1. α-quartz silica, complex of boron incorporated on the silicon sublattice and hydrogen at an interstitial site, charge state -1, total spin 1/2, approximate point group C1: DD-PBE0 on HSE06 geometries (remark: this charge is never the stable one) total spin population on the B atoms 0.00 electrons, total spin population on the H atoms 0.83 electrons, total spin population on the O atoms 0.17 electrons, total spin population on the Si atoms 0.00 electrons